Computed values

Formula	System	Theory	Remark	Result
Cl/Si(100)-(2×1) at one Cl per dimer atom	reaction Mo(CO)6 → Mo(CO)5* + CO, 1.18 nm² periodic slab, gas held at 10 Pa	transition-state theory on rev-vdW-DF2//r2SCAN+rVV10	this method missed its lab check on sticking probabilities	log10(net TOF / s⁻¹) at 150 °C, without competing reactions -15.0; log10(net TOF / s⁻¹) at 250 °C, without competing reactions -12.0; log10(net TOF / s⁻¹) at 350 °C, without competing reactions -9.9; log10(net TOF / s⁻¹) at 450 °C, without competing reactions -8.3
amorphous HfO2 surface with an OH density of 6.7 nm⁻²	reaction [C5H13O2Si]* + Ru(tmm)(CO)3 → [C5H13O2Si]Ru(tmm)(CO)2* + CO (Ru(tmm)(CO)3 = tricarbonyl(trimethylenemethane)ruthenium) at a full inhibitor layer of trimethoxy(propyl)silane (bound by Si(nPr)(OMe)3 + H* → SiC5H13O2* + CH4O; 2.5 per nm²), 1.19 nm² periodic slab, gas held at 10 Pa	transition-state theory on HSE06-D3(BJ)//r2SCAN+rVV10	not checked against measurements; one patch of a glass that a learned potential made; with estimated vibrations	log10(net TOF / s⁻¹) at 150 °C, without competing reactions -17.6; log10(net TOF / s⁻¹) at 250 °C, without competing reactions -14.3; log10(net TOF / s⁻¹) at 350 °C, without competing reactions -12.1
TiN (100), bare	reaction Si(nBu)(OH)3 → C4H11O3Si* + H* (by O-H scission, with the H going to the surface's N; Si(nBu)(OH)3 = butyltrihydroxysilane), 1.16 nm² periodic slab, gas held at 10 Pa	transition-state theory on r2SCAN+rVV10	this method missed its lab check on sticking probabilities; the product can fall back, so it assumes a further step that takes 1 s	log10(net TOF / s⁻¹) at 150 °C, without competing reactions 1.0; log10(net TOF / s⁻¹) at 250 °C, without competing reactions 1.1; log10(net TOF / s⁻¹) at 350 °C, without competing reactions 0.6; log10(net TOF / s⁻¹) at 450 °C, without competing reactions -1.5
amorphous SiO2 surface with an OH density of 4.1 nm⁻²	reaction [C5H13O2Si]* + Mo(cht)(CO)3 → [C5H13O2Si]Mo(cht)(CO)2* + CO (Mo(cht)(CO)3 = tricarbonyl(cycloheptatriene)molybdenum) at a full inhibitor layer of trimethoxy(propyl)silane (bound by Si(nPr)(OMe)3 + H* → SiC5H13O2* + CH4O; 2.8 per nm²), less one molecule per cell,, 1.45 nm² periodic slab, gas held at 10 Pa	transition-state theory on ωB97M-V//r2SCAN+rVV10	not checked against measurements; from a constrained structure, not a true saddle; one patch of a glass that a learned potential made; the constraint may raise the top; the slab has a lower form; with estimated vibrations	log10(net TOF / s⁻¹) at 150 °C, without competing reactions -13.2; log10(net TOF / s⁻¹) at 250 °C, without competing reactions -11.0; log10(net TOF / s⁻¹) at 350 °C, without competing reactions -9.4
clean (0001) surface of ruthenium	reaction HfI4 → HfI4* (between the inhibitors) at a full inhibitor layer of butanal (bound by butanal → C4H7O* + ½ H2; 3.8 per nm²), 1.57 nm² periodic slab, gas held at 10 Pa	transition-state theory on rev-vdW-DF2//r2SCAN+rVV10	not checked against measurements; from a constrained structure, not a true saddle; the inhibitors move aside, over an unknown barrier; the top may be a constrained point on the way into the layer; with estimated vibrations	log10(net TOF / s⁻¹) at 150 °C, without competing reactions -0.5; log10(net TOF / s⁻¹) at 250 °C, without competing reactions -0.8; log10(net TOF / s⁻¹) at 350 °C, without competing reactions -1.0
clean (110) surface of tungsten	reaction Mo(PhEt)2 → C16H19Mo* + H* (by C-H scission; Mo(PhEt)2 = bis(ethylbenzene)molybdenum) at a full inhibitor layer of bis(dimethylamino)dimethylsilane (bound by SiMe2(NMe2)2 → SiC4H12N* + C2H6N*; 1.3 per nm²), 1.48 nm² periodic slab, gas held at 10 Pa	transition-state theory on rev-vdW-DF2//r2SCAN+rVV10	not checked against measurements; a structure isn't fully relaxed; assumes that the H is carried off; the inhibitors move aside, over an unknown barrier; with estimated vibrations	log10(net TOF / s⁻¹) at 150 °C, without competing reactions -7.6; log10(net TOF / s⁻¹) at 250 °C, without competing reactions -6.7; log10(net TOF / s⁻¹) at 350 °C, without competing reactions -6.1
amorphous Al2O3 with 7.2 OH per nm²	reaction [C6H6N]* + Mo(MeCp)(CO)2(NO) → [C6H6N]Mo(MeCp)(CO)(NO)* + CO (Mo(MeCp)(CO)2(NO) = dicarbonyl(methylcyclopentadienyl)(nitrosyl)molybdenum) at a full inhibitor layer of aniline (bound by aniline + OH* → C6H6N* + H2O; 4.5 per nm²), less one molecule per cell,, 1.11 nm² cell, gas at 10 Pa	transition-state theory on HSE06-D3(BJ)//r2SCAN+rVV10	not checked against measurements; an unconfirmed saddle; one patch of a glass that a learned potential made; the slab has a lower form; with estimated vibrations	log10(net TOF / s⁻¹) at 150 °C, without competing reactions -22.1; log10(net TOF / s⁻¹) at 250 °C, without competing reactions -18.4; log10(net TOF / s⁻¹) at 350 °C, without competing reactions -15.8
amorphous Si3N4 with 4.3 NH2 and 4.3 NH per nm²	reaction Ru(tmm)(CO)3 → Ru(tmm)(CO)2* + CO (Ru(tmm)(CO)3 = tricarbonyl(trimethylenemethane)ruthenium) at a full inhibitor layer of 2,2,6,6-tetramethyl-3,5-heptanedione (enol) (bound by Hthd + NH2* → C11H19O2* + NH3; 1.7 per nm²), less one molecule per cell,, 1.16 nm² cell, gas at 10 Pa	transition-state theory on r2SCAN+rVV10	not checked against measurements; its edge-sharing tetrahedra may be unusually reactive; one patch of a glass that a learned potential made; the reference layer relaxed to a lower form; the slab has a lower form; with estimated vibrations	log10(net TOF / s⁻¹) at 150 °C, without competing reactions -14.5; log10(net TOF / s⁻¹) at 250 °C, without competing reactions -11.8; log10(net TOF / s⁻¹) at 350 °C, without competing reactions -9.9
hydroxylated m-ZrO2(-111) surface (4.5 bridging OH/nm²)	reaction C6H11O* + H2O → C6H12O + OH* at a full inhibitor layer of 3-hexyne (bound by hexyne + H* → C6H11*; 3.0 per nm²), 1.33 nm² periodic slab, gas held at 10 Pa	transition-state theory on ωB97M-V//r2SCAN+rVV10	r2SCAN+rVV10 missed its lab check on layers' densities and losses; the top comes before the co-reactant splits	log10(net TOF / s⁻¹) at 150 °C, without competing reactions -5.9; log10(net TOF / s⁻¹) at 250 °C, without competing reactions -3.6; log10(net TOF / s⁻¹) at 350 °C, without competing reactions -2.9; log10(net TOF / s⁻¹) at 450 °C, without competing reactions -2.4
amorphous Ta2O5 surface with an OH density of 4.7 nm⁻²	reaction MoCl5 → MoCl4* + Cl* at a full inhibitor layer of ethanol (bound by EtOH + OH* → C2H5O* + H2O; 4.7 per nm²), less one molecule per cell,, 1.27 nm² periodic slab, gas held at 10 Pa	transition-state theory on r2SCAN+rVV10	not checked against measurements; from a constrained structure, not a true saddle; one patch of a glass that a learned potential made; other bonds change too; the product can fall back, so it assumes a further step that takes 1 s; the slab has a lower form; with estimated vibrations	log10(net TOF / s⁻¹) at 250 °C, without competing reactions -11.9; log10(net TOF / s⁻¹) at 400 °C, without competing reactions -12.2; log10(net TOF / s⁻¹) at 550 °C, without competing reactions -12.3
clean (111) surface of copper	reaction HfCp(NMe2)3 → C11H22HfN3* + H* (by C-H scission; HfCp(NMe2)3 = (cyclopentadienyl)tris(dimethylamido)hafnium) at a full inhibitor layer of 1,3-dimethylimidazol-2-ylidene (bound by IMe → C5H7N2* + ½ H2; 3.4 per nm²), less one molecule per cell,, 1.48 nm² periodic slab, gas held at 10 Pa	transition-state theory on rev-vdW-DF2//r2SCAN+rVV10	not checked against measurements; a higher saddle may lie on the way; a product has no bond to the surface, and might desorb; an unconfirmed saddle; assumes that the H is carried off; the inhibitors move aside, over an unknown barrier; with estimated vibrations	log10(net TOF / s⁻¹) at 150 °C, without competing reactions -13.6; log10(net TOF / s⁻¹) at 250 °C, without competing reactions -11.5; log10(net TOF / s⁻¹) at 350 °C, without competing reactions -10.1
native copper oxide modeled as Cu2O(100) with 5.6 bridging OH nm⁻²	reaction O-[C6H11]* + Hf(NMe2)4 → O-Hf(NMe2)3* + [C6H11]NMe2 (Hf(NMe2)4 = tetrakis(dimethylamido)hafnium) at a full inhibitor layer of 3-hexyne (bound by hexyne + H* → C6H11*; 2.8 per nm²), less one molecule per cell,, 1.43 nm² periodic slab, gas held at 10 Pa	transition-state theory on rev-vdW-DF2//r2SCAN+rVV10	not checked against measurements; an unconfirmed saddle; other bonds change too; the separated products may be too high; with estimated vibrations	log10(net TOF / s⁻¹) at 150 °C, without competing reactions -19.5; log10(net TOF / s⁻¹) at 250 °C, without competing reactions -17.0; log10(net TOF / s⁻¹) at 350 °C, without competing reactions -15.3